α-cristobalite SiO2(101) surface with 4.9 single silanols/nm², etch step (*O)SiF(CH3)2 + HF(g) + NH3(g) → *OH + NH3(g) + SiF2(CH3)2(g) (HF breaking the last Si-O back bond, with NH3 as the proton's relay), 1.63 nm² cell by HSE06-D3(BJ)//r2SCAN+rVV10 with a ωB97M-V cluster correction (remark: not checked against measurements) → reaction energy ΔEr (free reactants → free products) 0.04 eV, adsorbed product complex energy with respect to the isolated reactants -1.08 eV, E_des (both gaseous products together) 1.12 eV
SiCl3* → SiCl2* + Cl* on Si-terminated HfSi(210) (b < c < a) by rev-vdW-DF2 (remark: not checked against measurements) → ΔEr (each adsorbed species calculated separately) -0.35 eV
reaction Cu(hfac)(cod)* + O* → Cu(cyclo[CH2CH2CHCHCH2CHCHCH])(hfac)* + OH* on Cu(111), cod: 1,5-cyclooctadiene, hfac: hexafluoroacetylacetonate by RPBE//rev-vdW-DF2 (remark: this method puts whole depositions too far uphill) → ΔEr (each adsorbed species calculated separately) 0.60 eV
amorphous SiOₓ with x = 1.75 (modelled as Si40O70), reaction Si-Si + HCl → Si-Cl + H-Si of one molecule with one Si-Si bond, at one 2.29 Å bond picked as typical, with the attacked Si bonded to 3 O and 1 Si, and the leaving Si to 3 O and 1 Si at angles of 108°, 109° and 111° to the bond by r2SCAN+rVV10 (remark: this method missed its lab check on reaction energies; the glass is a bond-switching model) → energy of the product minus that of the free molecule plus the empty glass 0.44 eV
Si2H6* → 2 SiH3* on I-precovered Mo(110) (6.2 I/nm²), 1.12 nm² cell by RPBE//rev-vdW-DF2 (remark: not checked against measurements; it may split as it lands; an adsorbed state may be short-lived) → ΔEr (each adsorbed species calculated separately) -0.33 eV
dissociation of adsorbed CH2CHCC into adsorbed CHCHCC and H on Rh(100) by r2SCAN+rVV10//rev-vdW-DF2 (remark: not checked against measurements) → ΔEr (each adsorbed species calculated separately) -0.14 eV
CH2NH* → CH2* + NH* on Si/Ti-terminated Ti5Si3(0001) by RPBE//rev-vdW-DF2 (remark: not checked against measurements; the program warned about an electronic state) → ΔEr (each adsorbed species calculated separately) -1.49 eV
AlH2(acac)* decomposition to AlH2* and acac* over Al/Ru-terminated RuAl(110), acac: acetylacetonate by RPBE//rev-vdW-DF2 (remark: this method puts whole depositions too far uphill) → ΔEr (each adsorbed species calculated separately) 2.13 eV
Ge(110) with one F bonded to every outermost Ge atom, etch step (*Ge)(*GeF)2GeF + H(g) → (*GeF)2GeHF + *Ge• (H• breaking the Ge-Ge back bond), 1.36 nm² cell by HSE06-D3(BJ)//r2SCAN+rVV10 with a ωB97M-V cluster correction (remark: not checked against measurements) → energy change from the separated reactants to the product -1.32 eV
a-Al3O3N, reaction Al-N + NH3 → Al-NH2 + H-N of one molecule with one Al-N bond, at one 1.92 Å bond picked as typical, with the attacked Al bonded to 2 O and 2 N, and the leaving N to 4 Al at angles of 100°, 101° and 113° to the bond by r2SCAN+rVV10 (remark: this method missed its lab check on reaction energies; a learned potential made the glass; other bonds change too; the search is unsure in glasses with a metal; includes a lasting rearrangement of the glass) → energy of the product minus that of the free molecule plus the empty glass 1.72 eV
the reaction Hdmap* → dmap* + H* on Al-terminated Ni2Al3(10-11), Hdmap: 1-dimethylamino-2-propanol, dmap: 1-dimethylamino-2-propoxide by rev-vdW-DF2 (remark: not checked against measurements) → ΔEr (each adsorbed species calculated separately) -1.71 eV
the reaction SiH2I2* → SiH2I* + I* on Co/Si-terminated CoSi(100) precovered with 2.6 acac per nm², 1.56 nm² cell, acac: acetylacetonate by optB88-vdW//rev-vdW-DF2 (remark: not checked against measurements; it may split as it lands; the layer rearranges into a higher form than its reference, and a lower one may exist) → ΔEr (each adsorbed species calculated separately) -0.08 eV